Calculated properties

harmonic transition-state theory on rev-vdW-DF2 predicts that the splitting of surface-bound Al(CH₃) into one aluminum adatom and adsorbed CH₃ on the (101̄5) face of ruthenium (remark: this method missed its lab check on barriers) has a 200 °C forward rate constant, log10(k/s⁻¹) of 10.5, a 300 °C forward rate constant, log10(k/s⁻¹) of 10.7, a 400 °C forward rate constant, log10(k/s⁻¹) of 10.8 and a base-10 logarithm of the per-site reverse rate constant in s⁻¹ at 300 °C and unit coverages of 8.4.
harmonic transition-state theory on RPBE//rev-vdW-DF2 gives the surface reaction MoO₂Br₂_ads → MoOBr₂_ads + O_ads on Mo(110) with 7.1 × 10¹⁴ cm⁻² of preadsorbed NH (1.12 nm² cell) (remark: the layer rearranges into a higher form than its reference, and a lower one may exist; the layer has a lower arrangement that the search missed; the search may have missed a lower arrangement of the layer; may be too fast, as any rise to the separated fragments isn't counted) a 200 °C forward rate constant, log10(k/s⁻¹) of 7.1, a 300 °C forward rate constant, log10(k/s⁻¹) of 8.1 and a 400 °C forward rate constant, log10(k/s⁻¹) of 8.8.